DFT results

Compound, Space group, System, Theory, Remark, Result
one extra H2O molecule (intact or dissociated into two OH groups) in amorphous In-Ga-Zn-O (In:Ga:Zn = 4:1:1), -, "at a site beside a void where it rests at charge 0 as two hydroxyls, with O bonded to Ga at 2.04 Å, In at 2.34 Å, In at 2.38 Å, and O bonded to In at 2.21 Å, In at 2.24 Å, In at 2.28 Å, Fermi level at the conduction band minimum, against water vapour", r2SCAN, "a learned potential made the glass; not checked against measurements, and a related check on crystals missed; without dispersion; one site in one model", E_f (q = 0) -1.49 eV
antipolar orthorhombic (Pbca) Hf0.5Zr0.5O2 doped with 37.5 cat.% Ce, -, "cell and ions relaxed to zero stress, single Ce12Hf10Zr10O64 SQS cell", r2SCAN+rVV10, -, mean net Bader charge of Ce 2.41 e; mean net Bader charge of Hf 2.73 e; mean net Bader charge of Zr 2.69 e; mean net Bader charge of O -1.30 e
"polar orthorhombic (Pca2_1) Hf0.5Zr0.5O2, Y on 6.25% of cation sites, Sc on 6.25% of cation sites, compensating O vacancies on 3.12% of O sites", -, "zero stress, single Hf14Zr14Y2Sc2O62 SQS, homogeneous polarization switching via the tetragonal phase", r2SCAN+rVV10, the polar phase is strongly distorted, average relative displacement of anions and cations on polarization reversal 0.395 Å; effective charge of an anion over its travel -1.99 e
amorphous Ga-Zn oxide (Ga:Zn = 1:1), -, "O atom (bonded to 1 Ga and 2 Zn; 2.93 Å from the defect) at an O vacancy holding two H (charge +2; as one H on metal and a hydroxyl; the missing O was bonded to 2 Ga and 2 Zn; nearest metals Ga at 1.8 Å, Zn at 2.6 Å, Zn at 2.9 Å, Ga at 3.0 Å and Zn at 3.1 Å)", r2SCAN, such values missed their lab check; a learned potential made the glass, C_Q(¹⁷O) 5.23 MHz; EFG asymmetry parameter η 0.26
gas-phase dissociative electron attachment e⁻ + TiH(NHMe)3 → TiH(NHMe)2⁻ + NHMe, -, -, PBE0-D3(BJ)//ωB97X-D3(BJ), not checked against measurements, "E_th (thermochemical, 0 K) 3.27 eV"
ZrCl4 on hydroxylated α-Al2O3(0001) with 15.3 bridging OH per nm², -, "adsorbed as the whole molecule, 0.73 per square nanometre", rev-vdW-DF2//r2SCAN+rVV10, not checked against measurements, E_ad (negative values indicate attraction to the surface) -2.42 eV
NHN adsorbed on Mo(110), -, -, RPBE//rev-vdW-DF2, the same calculation in rev-vdW-DF2 missed its lab check, ΔE_form (ref. NH3(g) and H2(g)) 0.60 eV
alpha-quartz SiO2, P3_221, "nearest-neighbor Al(Si)–Li(i) pair, charge 0, C2 symmetry, local vibrational mode: the only one, mostly of atoms other than the defect's Al, in a phonon gap", RPBE at r2SCAN's lattice, "its lab check passed, but had no case like this", harmonic frequency 983 cm⁻¹
clean Cu(111), -, "reaction Ru(tmm)(CO)3 → Ru(CO)3* + tmm* (Ru(tmm)(CO)3 = tricarbonyl(trimethylenemethane)ruthenium) at a full inhibitor layer of 2,2,6,6-tetramethyl-3,5-heptanedione (enol) (bound by Hthd → C11H19O2* + ½ H2; 1.3 per nm²), cell footprint 1.48 nm²", rev-vdW-DF2//r2SCAN+rVV10, "not checked against measurements; the inhibitors move aside, over an unknown barrier", "reaction energy before product desorption, relative to the separated reactants -0.66 eV"
"bare, unpassivated (-111) surface of the monoclinic polymorph of HfO2", -, "surface Hf atom (bonded to 6 O, and to O of the adsorbate; 1.3 Å below the adsorbate-free surface's top heavy atom; one of 2 alike) beside reacted acetylacetone (enol) (split into C5H7O2 (on Hf) and H (on O)), at a coverage of 0.76/nm²", r2SCAN ΔSCF on r2SCAN+rVV10 geometries, "its lab check passed, but had no case like this; its calibration, in a metal, may not carry over; other products may be lower; less sure for a transition metal in a compound", hafnium 4f7/2 ionisation energy referred to the adsorbate-free surface's vacuum level after calibration against a single measured line 21.66 eV
Sc in place of Al paired with O in place of N at the 180° domain wall on (11-20) in wurtzite AlN, -, "the armchair inversion boundary, charge +1, defect at (0.333, 0.667, 0) and (0.333, 0.667, -0.5) of the non-polar parent's cell, one defect per 107 Å² of wall", LDA on r2SCAN+rVV10 geometries, "not checked against measurements; uncorrected for its images' field, which can attract the wall", "binding energy between defect and domain wall, E_b > 0 for attraction 0.091 eV; magnitude of the defect energy difference between the two domains 0.275 eV"
a Si dangling bond (backed by two O and one Si) near the interface of SiO2 on Si(110), -, "1.4 Å into the amorphous SiO2 from interface 1, total charge 0, reaction: Si• + H2 → Si-H + H", r2SCAN, "one path at one site in one model; the released atom ends up bonded, not free; the same calculation in HSE06 missed its lab check", energy barrier from the initial state to the transition state 0.82 eV; barrier height for the reverse reaction 0.78 eV; energy change of the reaction (products minus reactants) 0.04 eV